DFT-PBE run on AlBN2 in R3m, #160, (0001) in-plane biaxial strain of -0.5% (remark: without LO-TO splitting) finished: maximum zone-center phonon frequency (no LO-TO splitting) = 1007 1/cm